Simulation summary

We ran r2SCAN meta-GGA on orthorhombic PtI2 (platinum(II) iodide) (space group Pmna, No. 53) and found that its modulus of rigidity is 3 GPa and its E is 7 GPa. When monoclinic Na4SnGeBr2Cl6 (space group Pm, No. 6) is calculated with r2SCAN+rVV10, the modulus of rigidity is 9 GPa and the E is 25 GPa. We ran r2SCAN meta-GGA on BaTeO3 (space group P41) and found that its modulus of rigidity is 16 GPa and its E is 41 GPa. When LaBiO4 (space group C2/c) is calculated with r2SCAN+rVV10, the modulus of rigidity is 62 GPa and the E is 160 GPa. We ran r2SCAN meta-GGA on Sc2In8O11 (space group I4/m) and found that its modulus of rigidity is 29 GPa and its E is 80 GPa. Experimentally, VN (Fm-3m) has a shear modulus of 159 GPa (isotropic average). Experimentally, VN (cubic, Fm-3m) has a Young's modulus of 380 GPa (298 K). When hexagonal VN (vanadium nitride) (space group P63/mmc, No. 194) is calculated with r2SCAN meta-GGA, the modulus of rigidity is 228 GPa and the E is 535 GPa. When Cs2MgCdBr6 (space group Fm-3m) is calculated with r2SCAN+rVV10, the modulus of rigidity is 17 GPa and the E is 44 GPa. When monoclinic V2Mo2O11 (space group C2, No. 5) is calculated with r2SCAN+U, the modulus of rigidity is 43 GPa and the E is 109 GPa. We ran r2SCAN+U on tetragonal TiTa2O6 (space group P42/mnm, No. 136) and found that its modulus of rigidity is 89 GPa and its E is 233 GPa. When orthorhombic Rh2PdSi (space group Pnma, No. 62) is calculated with r2SCAN meta-GGA, the modulus of rigidity is 72 GPa and the E is 195 GPa. We ran DFT (PBEsol) on tetragonal SmAuBi2 (space group P4/nmm, No. 129) and found that its modulus of rigidity is 26 GPa and its E is 69 GPa. When cubic perovskite YRh3B is calculated with r2SCAN+rVV10, the modulus of rigidity is 96 GPa and the E is 248 GPa. When tetragonal ScHf7Os8 (space group P4/mmm, No. 123) is calculated with r2SCAN meta-GGA, the modulus of rigidity is 126 GPa and the E is 319 GPa. When trigonal TiRe2O6 (space group P-31m, No. 162) is calculated with r2SCAN meta-GGA, the modulus of rigidity is 138 GPa and the E is 356 GPa. When Mg6GeN2Se (space group Fm-3m) is calculated with r2SCAN meta-GGA, the modulus of rigidity is 74 GPa and the E is 175 GPa. We ran r2SCAN meta-GGA on monoclinic Sr2ZrNbO6 (space group P21/c, No. 14) and found that its modulus of rigidity is 75 GPa and its E is 196 GPa. We ran r2SCAN+U on orthorhombic Sr6Mn5O16 (space group Cmce, No. 64) and found that its modulus of rigidity is 52 GPa and its E is 134 GPa. When NiO2 (space group Fd-3m) is calculated with r2SCAN+U, the modulus of rigidity is 73 GPa and the E is 182 GPa. We ran r2SCAN meta-GGA on orthorhombic CaZnPt2O6 (space group Cmmm, No. 65) and found that its modulus of rigidity is 50 GPa and its E is 139 GPa. We ran r2SCAN meta-GGA on cubic Y3SnN4 (space group Pm-3m, No. 221) and found that its modulus of rigidity is 102 GPa and its E is 250 GPa. When tetragonal BeB2S4 (space group I-4, No. 82) is calculated with r2SCAN meta-GGA, the modulus of rigidity is 78 GPa and the E is 184 GPa. When monoclinic CdZnAs4 (space group P21/c, No. 14) is calculated with r2SCAN+rVV10, the modulus of rigidity is 27 GPa and the E is 70 GPa. When tetragonal Li2CuTaSe4 (space group P-42m, No. 111) is calculated with r2SCAN meta-GGA, the modulus of rigidity is 9 GPa and the E is 21 GPa. When monoclinic TlSbO2 (space group P2/c, No. 13) is calculated with r2SCAN meta-GGA, the modulus of rigidity is 13 GPa and the E is 32 GPa.